First-principles data

We ran r2SCAN meta-GGA on an O atom (bonded to 3 In and 1 Zn; 3.23 Å from the defect) at an O vacancy (charge +2; the missing O was bonded to 2 In and 1 Zn; nearest metals In at 2.2 Å, In at 2.4 Å, Zn at 2.6 Å, Zn at 3.7 Å and Zn at 3.7 Å) in low-density amorphous structure of InGaZnO₄ at 5.53 grams per cubic centimetre (remark: not checked against measurements; a learned potential made the glass; without the cell's charged background, about 0.2 eV higher per unit of positive charge; with the core hole its sign may differ) and found that its initial-state ΔBE(O 1s) vs. the O mean in the defect-free film is -0.03 eV and its initial-state contribution to the O 1s binding energy shift, referenced to the same atom with no defect present is 0.17 eV.

When the band of the bend of SiH bonded to three Si (4 modes per cell) at the reacting site before the step O-H* + MoO2Cl2 → O-MoO2Cl* + HCl on silicon (100)-(2×1) surface with one OH group and one hydrogen atom per dimer and the groups lined up on one side of the row (in-plane cell area of 1.2 nm²) is calculated with r2SCAN+rVV10, the harmonic vibrational frequency (intensity-weighted average) is 616 cm^-1 and the harmonic wavenumber after deuteration (H → D) is 454 cm^-1.

We ran harmonic transition-state theory on r2SCAN+rVV10//rev-vdW-DF2 on the reaction Ti(cyclo[CCHCHCHCH])(Cp)* → Ti(Cp)* + cyclo[CCHCHCHCH]* on Al-terminated Al3Ti(110) (remark: the same calculation in rev-vdW-DF2 missed its lab check on barriers) and found that its log10 of the forward rate constant in s⁻¹ at 200 °C is 7.6, its log10 of the forward rate constant in s⁻¹ at 300 °C is 8.6, its log10 of the forward rate constant in s⁻¹ at 400 °C is 9.3 and its log10 of the reverse rate constant in s⁻¹ at 300 °C, per site at unit coverages is 10.2.

When interstitial O in amorphous In-Ga-Zn oxide (In:Ga:Zn = 3:2:1) (at a site where it rests at charge 0 as a peroxide ion, with O bonded to In at 2.10 Å, In at 2.12 Å, and O bonded to Zn at 2.18 Å, In at 2.21 Å) is calculated with HSE06 hybrid DFT (remark: a learned potential made the glass; not checked against measurements, and a related check on crystals missed; a single hole may be bound too weakly; one site in one model; a lower form of another sort isn't counted), the acceptor level (0/−) below Ec is 0.39 eV, the double acceptor level (−/2−) below Ec is 1.27 eV, the acceptor level (0/−) above Ev is 1.79 eV and the double acceptor level (−/2−) above Ev is 0.92 eV.

When the reaction O-H* + SiMe3Cl → O-SiMe3* + HCl (first ligand exchange) on amorphous SiO₂ surface bearing 4.1 OH groups per nm² (A = 1.45 nm² per surface cell) is calculated with rev-vdW-DF2//r2SCAN+rVV10 (remark: r2SCAN+rVV10 missed its lab check on barriers; one patch of a glass that a learned potential made; the reference surface relaxed to a lower form), the forward reaction barrier from the adsorbed state is 1.29 eV, the transition state energy with respect to the isolated reactants is 0.48 eV, the reverse barrier height with respect to the products in their adsorbed state is 0.99 eV and the overall reaction barrier, maximum energy rise from any state to a subsequent state, including product desorption is 1.29 eV.

We ran r2SCAN+rVV10 on tetragonal (P42/nmc) ZrO2 with Ge on 3.12% of the cation sites and uncompensated vacancies on 1.56% of the O sites (stress-free, one quasi-random Zr31GeO63 cell) and found that its effective CN of Ge is 3.1, its mean bond length around Ge is 1.938 Å, its effective CN of Zr is 6.6, its mean bond length around Zr is 2.148 Å, its effective CN of O is 3.3 and its mean bond length around O is 2.145 Å.

We ran r2SCAN meta-GGA on an O atom (bonded to 2 Ga and 1 Zn; 3.07 Å from the defect) at interstitial H (charge -1; as H on metal; nearest metals Ga at 1.6 Å, Ga at 1.9 Å, Ga at 2.6 Å, Zn at 2.7 Å and Zn at 3.2 Å) in amorphous Ga-Zn oxide (Ga:Zn = 2:1) (remark: such values missed their lab check; a learned potential made the glass; usually not the lowest form at this charge) and found that its electric quadrupole coupling constant C_Q of the O-17 nucleus is 5.45 MHz and its electric field gradient asymmetry parameter is 0.89.

When a surface Al atom (bonded to 6 Ru and 3 Al, and to O of the adsorbate; 0.1 Å above the adsorbate-free surface's top heavy atom) beside intact adsorbed COS on bare RuAl (110) substrate (surface coverage 1.00 nm⁻²) is calculated with RPBE ΔSCF on r2SCAN+rVV10 geometries (remark: its lab check passed, but had no case like this; its calibration, in a metal, may not carry over; at best metastable, as a reacted form is lower), the binding energy of the Al 2p3/2 photoemission line (zero at the Fermi level, calibrated using one measured line) is 72.47 eV.

When an isolated system of one neutral germanium atom and one neutral bismuth atom (lowest electronic state found, head-on collision, vs. center-of-mass energy) is calculated with scalar-relativistic ωB97M-V (remark: not checked against measurements), the minimum internuclear distance at a collision energy of 300 eV is 0.941 Å, the minimum internuclear distance at a collision energy of 1000 eV is 0.697 Å and the minimum internuclear distance at a collision energy of 3000 eV is 0.510 Å.

We ran ωB97M-V/C-PCM//B3LYP-D4 with no outer waters on the aqueous-phase ligand exchange between [Sb(OH)₃] and C₅H₈O₂ yielding [Sb(C₅H₇O₂)(OH)₂] + H₂O (ligand, in any protonation state: acetylacetonate) (remark: not checked against measurements, and ωB97M-V/SMD's mean absolute error on binding constants is 8.1 log units) and found that its log10(Keq) at T = 25 °C is -1.5.

We ran DFT (PBEsol) on Al₆Re (Cmcm) (remark: not checked against measurements) and found that its EPC constant λ is 0.389, its transport electron-phonon coupling constant λtr along a is 0.380, its transport e-ph coupling strength in the b direction, λtr,b is 0.394, its transport electron-phonon coupling constant λtr along c is 0.437 and its ω_log is 19.9 meV.

We ran LAK on r2SCAN geometries on an O atom (bonded to 2 In and 1 Ga at 1.82 to 2.13 Å) in amorphous mixed oxide of indium, gallium and zinc in the atomic proportions 4:2:3 (sample 1, generated by quenching, no defect introduced) (remark: such values missed their lab check; a learned potential made the glass) and found that its electric quadrupole coupling constant C_Q of the O-17 nucleus is 4.57 MHz.

We ran LAK + Landauer transport on the θ-CuAl₂ (101)[010] symmetric tilt grain boundary with Ag replacing Cu (solute coverage 4.34 atoms/nm²) (remark: the same calculation in r2SCAN missed its lab check on pure metals' clean boundaries; a lower structure of the clean boundary exists; the solute changed the boundary's structure; may not be converged) and found that its added area-specific resistance vs. the undoped boundary is 0.183 fΩ m², its ASR (area-specific resistance) is 0.860 fΩ m², its R̄ is 45.2 % and its area-normalized Landauer conductance is 0.5249 ×10¹⁵ S/m².

We ran r2SCAN on r2SCAN+rVV10 geometries on an O atom (bonded to H and O, and to Rh of the surface) of intact adsorbed H2O2 on bare Rh(111) (coverage 1.01 per nm²) (remark: at best metastable, as a reacted form is lower) and found that its net Bader charge of the oxygen atom in the ground state is -0.68 e, its QTAIM charge of O in the presence of the core hole, including the hole's charge is -0.67 e and its extra electrons in the adsorbate's Bader volumes with the core hole relative to the ground state (overestimate of charge transfer) is 0.75.

We ran r2SCAN+rVV10 on the reaction Si-N + H2 → Si-H + H-N of one molecule with one Si-N bond in a-SiN:H ([H] = 20 at.%, cell composition Si₄₄N₆₂H₂₆) (at one 1.78 Å bond picked for a low product, with the attacked Si bonded to 4 N, and the leaving N to 3 Si at angles of 124° and 124° to the bond, with the molecule beside it, before it reacts) (remark: the glass is a bond-switching model) and found that its d(Si–N) between the attacked and leaving atoms is 1.78 Å, its r(Si_attacked–H_mol) for the molecule's attacking atom is 3.57 Å, its interatomic distance between the reacting molecule's attacking H and the migrating H is 0.75 Å and its r(leaving N···transferred H) is 3.59 Å.

When a free-standing (001) film of 6 cation layers cut from tetragonal (P42/nmc) ZrO2 (indexed on a 3.6 × 3.6 × 5.2 Å cell, with 1 × (O replaced by 2 Cl) on each face per 26 Å² cell) is calculated with one-shot HSE06 on r2SCAN+rVV10 orbitals and geometries (remark: this method missed its lab check; it may have no barrier to the lower form; only metastable; the k-mesh can miss a band edge), the ionization energy (IE) from the bulk VBM to the mean vacuum level of the two faces is 10.15 eV.

When the Cr_Al defect in YAl₃N₄ (Cm) (atomically ordered alloy, substitution at the 2a Wyckoff site, 4 neighbouring N atoms, average site–N distance 1.95 Å, atoms exchanged with the pure elements) is calculated with HSE06 hybrid DFT (remark: a hybrid suits this metal reservoir poorly; not checked against measurements), the defect formation enthalpy with the Fermi energy at midgap is 2.27 eV, the favored charge state for the Fermi level at the gap center is 0.00 e, the defect formation energy at the valence band maximum (q = +3) is -0.21 eV, the defect formation energy at the valence band maximum (q = +1) is 0.53 eV, the defect formation energy at the valence band maximum (q = 0) is 2.27 eV and the defect formation energy at the valence band maximum (q = -1) is 5.03 eV.

When a vacancy of O in HfO2 (Pca21) (in its lowest form at each charge) is calculated with HSE06 hybrid DFT (remark: the supercell may bias an open shell's anisotropy; not checked against measurements), the lowest principal elastic dipole moment at charge +1 and EF = Ev (positive sign: defect expands the lattice) is -4.3 eV, the elastic dipole P_mid (intermediate eigenvalue, positive for outward expansion of the crystal), charge +1, EF = VBM is -1.0 eV and the elastic dipole tensor, max. principal value (q = +1, EF at VBM, > 0 for expansion) is 1.2 eV.

When a C atom (in C12H33HfN4; bonded to 2 H, N and C; C-N 1.46 Å, C-C 1.53 Å; one of 3 alike) of reacted Hf(NEtMe)4 (turned into C12H33HfN4 (with H from the slab, on O)) on Al₂O₃ (amorphous, 7.2 surface OH per nm²) (surface coverage 0.45 nm⁻²) is calculated with PBEsol ΔSCF on r2SCAN+rVV10 geometries (remark: its lab check passed, but had no case like this; one small patch, and a learned potential made the glass; the surface is metastable, as it has a lower form; other products may be lower), the C 1s XPS peak position on a binding-energy scale zeroed at the adsorbate-free surface's vacuum level and calibrated with one measured line is 290.77 eV.

We ran rev-vdW-DF2 on C on S's site in free-standing monolayer 1T-ZrS2 (remark: one charge is never the lowest in HSE06 (negative U); such values missed their lab check) and found that its double donor level (2+/+) above Ev is 0.38 eV, its double donor level (2+/+) below Ec is 0.76 eV, its ε(+2/+1) − E_vac is -6.22 eV, its double acceptor level (−/2−) above Ev is 0.51 eV, its double acceptor level (−/2−) below Ec is 0.63 eV and its ε(-1/-2) − E_vac is -6.08 eV.

We ran B2GP-PLYP-D3(BJ)//ωB97X-D3(BJ) on dissociative ionization of gas-phase MoF₅(SH) by electron impact to give MoF₄(SH)⁺ + F + 2e⁻ (remark: not checked against measurements) and found that its thermochemical threshold Eth(0 K) is 12.66 eV.

We ran DD-PBE0 on r2SCAN geometries on ordinary-density a-SiO₂ from a bond-switching model, with one extra Ga atom (lowest-energy site per supercell, averaged over supercells) (remark: not checked against measurements; the glass is a bond-switching model) and found that its transition level (3+/+) above Ev is 2.97 eV and its donor level (+/0) above Ev is 7.61 eV.

When a Si atom (in C3H9Si; bonded to 3 C, and to O of the surface) of the adsorbed product of the step O-H* + SiMe3(NMe2) → O-SiMe3* + HNMe2 on fully oxygen-covered TiN(111), with the O adatoms extending the N sublattice and a third of them carrying H (surface coverage 1.08 nm⁻²) is calculated with r2SCAN on r2SCAN+rVV10 geometries (remark: an idealized termination; the product may have lower forms; the hole is probably overscreened in this small cell), the QTAIM charge of Si in the presence of the core hole, including the hole's charge is 2.20 e and the extra electrons in the adsorbate's Bader volumes with the core hole relative to the ground state (overestimate of charge transfer) is 0.40.

When CH₃NH₂(ads) → CH₃(ads) + NH₂(ads) on mixed-terminated (Co/Si) CoSi₂(110) is calculated with rev-vdW-DF2, the breaking C-N bond distance at the TS is 1.96 Å, the modulus of the imaginary harmonic frequency of the transition structure on a rigid slab is 632 cm^-1, the Q_ads^TS (Bader, net) is -0.30 e and the ZPE correction to Ea,fwd is -0.14 eV.

We ran rev-vdW-DF2 on breakdown of CH₂C already adsorbed on Si-terminated TaSi₂(101̄2) into CH₂* and adsorbed C (remark: not checked against measurements; the surface itself rearranges) and found that its ΔEr (each adsorbed species calculated separately) is 0.61 eV.

When Va_Al-B_Al in AlN (charge -2, spin 1/2, about C1 symmetry, nucleus: Al with 4 N at 1.88 to 1.94 Å, 1.94 Å from the atom with the most spin) is calculated with PBEsol on HSE06 geometries (remark: the isotropic part lacks core polarization), the ²⁷Al isotropic hyperfine coupling constant is -22.5 MHz and the axial hyperfine coupling constant b of ²⁷Al with A∥ = a + 2b is 0.68 MHz.

When an O atom (neighbours In at 2.11 Å (which has 5 O), In at 2.12 Å (6 O), In at 2.13 Å (6 O), In at 2.34 Å (6 O)) in glassy In₂O₃ (quenched sample no. 3, free of defects, convolved with a 1 eV broadening function, energies calibrated on the observed peak of ZnO) is calculated with LAK with a full core hole on r2SCAN geometries (remark: such values missed their lab check; a learned potential made the glass), the oxygen K-edge photoabsorption onset (defined by σ reaching 0.25 Mb) is 531.81 eV, the centroid energy of the O K-edge absorption spectrum between 528 and 548 eV is 538.11 eV, the O K-edge XANES peak energy (peak 1 of 4) is 533.5 eV, the hν at the 2nd of 4 O K-edge absorption maxima is 537.9 eV, the energy of the 3rd of 4 peaks in the O K-edge XAS spectrum is 539.8 eV and the location of the 4th of 4 maxima in the O K-edge absorption cross-section is 546.5 eV.

We ran r2SCAN meta-GGA on La-doped layered hexagonal Al₀.₇₅Sc₀.₂₅N (16.7% of cation sites, layers held flat) (stress-free, Al₂₈Sc₁₂La₈N₄₈ SQS supercell, one configuration) (remark: not checked against measurements) and found that its lattice parameter a is 3.566 Å and its unit-cell edge c is 4.545 Å.

We ran rev-vdW-DF2 on an ordered monolayer of the thiol C12H26S (R-SH → RS* + H*, R = dodecyl, H* on a surface anion) on bare rutile TiO2(110) (2.61 molecules per nm², 1 per cell) (remark: this kind of calculation missed its lab check; sensitive to the slab's thickness; such tilts were far too large) and found that its tail-group tilt (from surface normal) is 63 °.

When the gas-phase ion-pair formation e⁻ + Si(CH2tBu)(OMe)3 → Si(CH2tBu)(OMe)2⁺ + OCH3⁻ + e⁻ is calculated with ωB97M-V//ωB97X-D3(BJ) (remark: not checked against measurements), the thermochemical threshold Eth(0 K) is 9.32 eV.

We ran harmonic transition-state theory on r2SCAN+rVV10//rev-vdW-DF2 on the surface reaction TiBr₄* + SiH₃* ⟶ TiBr₃* + SiH₃Br* on the Si-terminated C54-TiSi₂(111) slab (remark: the same calculation in rev-vdW-DF2 missed its lab check on barriers; a pose with a barely broken bond is lower) and found that its log10 of the reverse rate constant in s⁻¹ at 300 °C, per site at unit coverages is 9.0.

We ran harmonic transition-state theory on r2SCAN+rVV10//rev-vdW-DF2 on dissociation of adsorbed CH₃OH into adsorbed CH₂OH and an adsorbed H atom on Al-terminated γ-TiAl(110) (remark: the same calculation in rev-vdW-DF2 missed its lab check on barriers; the slab's lower magnetic state isn't used) and found that its log10 of the forward rate constant in s⁻¹ at 200 °C is -4.5, its log10 of the forward rate constant in s⁻¹ at 300 °C is -1.7, its log10 of the forward rate constant in s⁻¹ at 400 °C is 0.3, its log10 of the reverse rate constant in s⁻¹ at 300 °C, per site at unit coverages is -1.3 and its log10 of the reaction probability per incident gas molecule at 300 °C is -11.0.